First-principles data

## hcp Ru(0001)/7 Si atoms per nm²/hcp Ru(0001) junction, listed from the bottom up, close-packed rows parallel
r2SCAN meta-GGA results
remark: an idealized interface; a lower structure may exist
areal Bader charge density of the Si: 2.8 e/nm²